Calculated properties

In-Ga-O in the amorphous phase (In:Ga at. ratio 2:1), In atom (bonded to 6 O at 2.06 to 2.47 Å), quenched, defect-free, sample ID 3 by HSE06 on r²SCAN geometries (remark: such values missed their lab check, which had only other elements; a learned potential made the glass; the sign means little, as η is near 1) => quadrupole coupling C_Q of ¹¹⁵In 271 MHz